DFT results

Task: estimate the DFT (r2SCAN) result for Ru₃Ti₃Ge₂Si (P6̄2m).
Answer: crystal density 7.85 g/cc, energy of cohesion 5.83 eV atom⁻¹ and DOS(EF) 0.625 per eV per atom